Calculated properties

La2PdAuGe2 (space group P-6m2) by r2SCAN → plasma frequency 3.08 eV, rms Fermi velocity 5.15 ×10⁵ m/s, resistivity times mean free path 28.4 ×10⁻¹⁶ Ω m², lowest plasma frequency 0.84 eV, highest plasma frequency 3.72 eV, resistivity times mean free path along best axis 19.5 ×10⁻¹⁶ Ω m²